According to PET-MAD-S 1.6 (machine-learned potential), ordered Mg$_{0.25}$Cd$_{0.25}$Zn$_{0.5}$ (space group I4/mmm) (remark: without LO-TO splitting) has a top optical phonon of 231 cm⁻¹.

At the r2SCAN meta-GGA level, SrSn$_4$Se$_5$ (space group Immm) (remark: without LO-TO splitting) shows a top optical phonon of 179 cm⁻¹.

According to PET-OMAD-S (machine-learned potential), GaIn3N4 (space group Pmn21) (remark: without LO-TO splitting) has a top optical phonon of 615 cm⁻¹.

According to MACE-MPA-0 (machine-learned potential), Pb$_4$SnS$_4$Se (space group R$\bar{3}$m) (remark: without LO-TO splitting) has a top optical phonon of 238 cm⁻¹.

At the MACE-MPA-0 (machine-learned potential) level, Zn3IrAu2 (space group P4/mmm) (remark: without LO-TO splitting) shows a top optical phonon of 186 cm⁻¹.

According to DFT (PBEsol), ordered In$_{0.5}$Ga$_{0.5}$ (space group Cmcm) (remark: without LO-TO splitting) has a top optical phonon of 141 cm⁻¹.

According to r2SCAN meta-GGA, WCoPt (space group Imm2) (-2% uniaxial strain along [010]) (remark: without LO-TO splitting) has a top optical phonon of 234 cm⁻¹.

At the PET-OMat-S (machine-learned potential) level, In$_2$CO (space group P$\bar{4}$m2) (remark: without LO-TO splitting) shows a top optical phonon of 587 cm⁻¹.